Calculations on the (100) surface plane of tetragonal zirconia (3.6 Å thin film) with CHGNet 0.3.0 (machine-learned potential) yield a surface energy of 0.66 J/m². When ZrO2 (tetragonal, P42/nmc) is measured, the mean surface energy is 0.9 J/m² (nanostructure, surface enthalpy, nanocrystalline samples, area from XRD crystallite size, oxide melt solution calorimetry).
Calculations on the (100) surface plane of AuTlSe2 (#119) (3.7 Å thin film) with r²SCAN yield a surface energy of 0.22 J/m².
With GGA-PBE, we obtain for the (110) surface plane of SnPtSe4 (#74) (10.9 Å thin film) a surface energy of 0.38 J/m².
With GGA-PBE, we obtain for the (010) surface plane of LuRuB4 (#55) (17.1 Å thin film) a surface energy of 2.90 J/m².
With MACE-MPA-0 (machine-learned potential), we obtain for the (010) surface plane of ZrGeO4 (zirconium germanate) (#65) (6.7 Å thin film) a surface energy of 0.71 J/m².
Calculations on the (101) surface of EuCo2Si2 (I4/mmm) (10.9 Å film) with GGA-PBE yield a surface energy of 1.77 J/m².
With RPBE, we obtain for the (11-20) surface of MoP (P-6m2) (11.3 Å film) (remark: doubtful: it includes the strain energy of another functional's geometry) a surface energy of 2.25 J/m².
With PW91, we obtain for the (100) surface plane of ordered Ge0.5Si0.5O2 (#113) (8.5 Å thin film) (remark: doubtful: it includes the strain energy of another functional's geometry) a surface energy of 0.84 J/m².
Calculations on the (10-10) surface plane of hcp lanthanum (15.9 Å thin film) with GGA-PBEsol (remark: doubtful: the k-mesh, or the interpolation on it, may be too coarse) yield a surface energy of 0.86 J/m².
Calculations on the (001) surface of MnP-type NiSi (Pnma) (5.6 Å film) with MACE-MPA-0 (machine-learned potential) yield a surface energy of 1.81 J/m².
Calculations on the (001) surface plane of NaMnF4 (#14) (11.2 Å thin film) with PBEsol+U (remark: doubtful: it includes the strain energy of another functional's geometry) yield a surface energy of 0.38 J/m².
Calculations on the (100) surface plane of LaAlO3 (lanthanum aluminate) (#140) (10.8 Å thin film) with SevenNet-0 (machine-learned potential) yield a surface energy of 1.18 J/m².
With PET-MAD-S 1.6 (machine-learned potential), we obtain for the (001) surface plane of 3C-silver (8.3 Å thin film) a surface energy of 1.04 J/m². As measured, Ag (Fm-3m) has a mean surface energy of 1.13 J/m² (solid-vapor).
Calculations on the (0001) surface plane of Cu2Al3 (#164) (5.0 Å thin film) with PW91 (remark: doubtful: it includes the strain energy of another functional's geometry) yield a surface energy of 1.10 J/m².
Calculations on the (110) surface plane of NaCl-type rubidium hydride (8.4 Å thin film) with revPBE+D3(BJ) yield a surface energy of 0.40 J/m².
With EAM (force field), we obtain for the (010) surface plane of TiTaW2 (#35) (6.8 Å thin film) a surface energy of 2.08 J/m².